| crystal | symmetry | system | method | remark | result |
|---|---|---|---|---|---|
| InGaZnO4 | P2/m | interstitial O next to interstitial O, Ga and Zn ordered in rows, charge -2, on the O site with 2 Ga at 1.89 to 1.90 Å and 2 Zn at 1.99 to 2.34 Å, atom: Zn with 6 O at 1.98 to 2.48 Å, 2.1 Å from the defect | HSE06 ΔSCF on r²SCAN geometries | such values missed their lab check, which had only other elements | change in zinc 2p binding energy from its perfect-crystal value -0.93 eV |
| amorphous In-Ga-Zn oxide (In:Ga:Zn = 1:1:4) | - | Zn atom (neighbours O at 1.88, 1.89 and 1.97 Å; nearest metal Zn at 2.95 Å; 2.38 Å from the defect) at an O vacancy (charge +2; the missing O was bonded to 1 In and 3 Zn; nearest metals In at 2.0 Å, Zn at 2.4 Å, Zn at 2.4 Å, Zn at 2.5 Å and Zn at 3.1 Å) | r²SCAN ΔSCF | not checked against measurements; a learned potential made the glass; without the cell's charged background, about 0.2 eV higher per unit of positive charge | Zn 2p core-level shift (CLS) from the mean Zn binding energy in the pristine film 1.13 eV |
| amorphous oxide of In and Zn in the atomic ratio 1:5 | - | Zn atom (with a share of the trapped electrons; neighbours O at 1.95 and 2.03 Å; H at 1.78 Å; nearest metal Zn at 2.42 Å; 1.78 Å from the defect) at an O vacancy holding one H (charge -1; as H on metal; the missing O was bonded to 4 Zn; nearest metals Zn at 1.8 Å, Zn at 1.9 Å, Zn at 2.2 Å, Zn at 2.8 Å and Zn at 3.4 Å) | LAK ΔSCF on r²SCAN geometries | not checked against measurements; a learned potential made the glass; it may ionize in a larger cell; metals trap two of the electrons, and in HSE06 such forms are almost never as stable as charge +1; without the cell's charged background, about 0.2 eV higher per unit of positive charge | Zn 2p core-level shift (CLS) from the mean Zn binding energy in the pristine film 0.56 eV |
| amorphous In-Ga-Zn oxide (In:Ga:Zn = 3:1:2) | - | nearest metal to an H on metal at an O vacancy holding one H (charge +1) | r²SCAN ΔSCF | not checked against measurements; a learned potential made the glass; without the cell's charged background, about 0.2 eV higher per unit of positive charge; some sites include a lasting rearrangement of the glass | Zn 2p BE shift vs. the defect-free film's Zn mean (average of 8 Zn sites) 0.29 eV; Zn 2p XPS binding-energy shift from the element's average in the defect-free film (lowest of 8 sites occupied by Zn) 0.00 eV; highest Zn 2p core-level shift among 8 Zn sites, relative to the mean Zn 2p binding energy of the defect-free film 0.55 eV |
| wurtzite ZnO | P63mc | Ag on Zn's site next to a vacancy of O, charge +1, atom: Zn with 3 O at 1.89 to 1.91 Å, 2.3 Å from the defect | HSE06 ΔSCF on r²SCAN geometries | such values missed their lab check, which had only other elements | change in zinc 2p binding energy from its perfect-crystal value 1.39 eV |
| amorphous In-Ga-Zn oxide (In:Ga:Zn = 2:1:1) | - | Zn atom (neighbours O at 1.93, 1.94, 1.95 and 1.99 Å; nearest metal Zn at 2.73 Å), defect-free, quenched sample 1 | HSE06 ΔSCF on r²SCAN geometries | not checked against measurements; a learned potential made the glass | Zn 2p core-level shift (CLS) from the mean Zn binding energy in the pristine film -0.35 eV |
| amorphous multicomponent oxide with In, Ga and Zn cations in a mole ratio of 4:2:3 | - | Zn atom (neighbours O at 1.85, 1.90 and 2.04 Å; nearest metal Ga at 3.15 Å; 1.81 Å from the defect) at an O vacancy (charge +2; the missing O was bonded to 2 In, 1 Ga and 1 Zn; nearest metals Zn at 1.8 Å, Ga at 2.5 Å, In at 2.6 Å, In at 2.7 Å and Zn at 3.5 Å) | LAK ΔSCF on r²SCAN geometries | not checked against measurements; a learned potential made the glass; the structure isn't a minimum in HSE06; without the cell's charged background, about 0.2 eV higher per unit of positive charge | Zn 2p core-level shift (CLS) from the mean Zn binding energy in the pristine film 0.66 eV |
| amorphous multicomponent oxide with In, Ga and Zn cations in a mole ratio of 1:3:6 | - | Zn atom (with a share of the trapped electrons; neighbours O at 1.90, 2.00 and 2.01 Å; nearest metal In at 2.60 Å; 2.64 Å from the defect) at interstitial H (charge -1; as a hydroxyl; nearest metals Zn at 2.4 Å, Ga at 2.4 Å, Zn at 2.6 Å, Ga at 2.9 Å and Zn at 3.2 Å) | r²SCAN ΔSCF | not checked against measurements; a learned potential made the glass; it may ionize in a larger cell; metals trap two of the electrons, and in HSE06 such forms are almost never as stable as charge +1; without the cell's charged background, about 0.2 eV higher per unit of positive charge | Zn 2p core-level shift (CLS) from the mean Zn binding energy in the pristine film -0.30 eV |